DFT results

Crystal; Space group; Case; Theory; Remark; Result
ZrTi5AgIn; Pmm2; -; DFT-PBEsol; -; "D(E) averaged from about 0.4 eV below to about 0.4 eV above EF 1.166 states/eV per atom; G_Hill 59.34 GPa; polycrystalline Young's modulus (Hill) 152.8 GPa; maximum zone-centre vibrational frequency of the computational cell 299.3 cm-1; Zr6AgIn–Ti6AgIn mixing energy (Pm-3 endmembers as reference) 21.40 meV/atom; Poisson's ratio (Hill) 0.287"
LiHfIrGe; F-43m; applied [001]–[110] shear of +1.5%; DFT-r2SCAN; -; "E(ε) − E(0) 1.151 meV/atom; σ_shear 1.636 GPa"
Cd2MgHg2ZnS6; Cm; (001) biaxial strain, ε = -1%; PET-OMAD-S (machine-learned potential); -; mean atomic volume 23.3 Å³ per atom
Zn3N2 (zinc nitride); C2/m; -; DFT-HSE06; -; mean atomic volume 11.0 Å³ per atom
Co2PtGa3; P4/mmm; -; DFT-r2SCAN; -; "a-axis length 2.773 Å; unit-cell parameter c 9.836 Å; calculated density 11.46 g cm⁻³; average nearest-neighbor distance 2.518 Å; average nearest-neighbor distance around Pt (CN = 14) 2.838 Å"
Zr4Te3Se5; Cm; -; r2SCAN+D3(BJ); -; mean atomic volume 27.8 Å³ per atom
Cu4TiTe4; I-42m; under uniaxial strain of +1.5% in the [110] direction, other dimensions fixed; DFT-r2SCAN; -; "lowest q = 0 optical phonon frequency ν_opt (minus sign if imaginary) 63.84 cm-1; mean clamped-ion dielectric constant 11.69; polarization-averaged long-wavelength refractive index 3.420"
CaSbNO2; Ima2; -; DFT-PBEsol; doubtful; "mean clamped-ion dielectric constant 6.591; polarization-averaged long-wavelength refractive index 2.567"
CrFe2Pd2; I4/mmm; pressurized to 4.5 GPa; DFT-r2SCAN; "doubtful; without LO-TO splitting"; ω_max(Γ) 265 cm-1
Hg2Zn3SSe4; R3m; -; B3PW91; -; calculated band-gap energy 1.13 eV
HfPt2Ga; P63/mmc; +0.75% biaxial strain in the (11-20) plane; HISS; -; mean atomic volume 17.0 Å³ per atom
BaGe2Si2; P-3m1; -; PET-OMat-S (machine-learned potential); -; "G_Hill 20.28 GPa; polycrystalline Young's modulus (Hill) 52.77 GPa; C11 64.74 GPa; C12 41.54 GPa; C13 31.84 GPa; C33 59.98 GPa"